MoFeLiO4Cl (P2_1/m) was studied in r2SCAN+U, where its voltage averaged over the extraction of all lithium equals 3.40 V.
GaSc2Li (Fm-3m) (element: Li) was studied in DFT-r2SCAN, where its voltage averaged over the extraction of all lithium equals 0.49 V and its hull distance of the fully Li-depleted structure equals 211 meV per atom.